Computed values

orthorhombic AlInPSb [Pmm2, #25] by DFT-LDA → volume 26.1 Å³/atom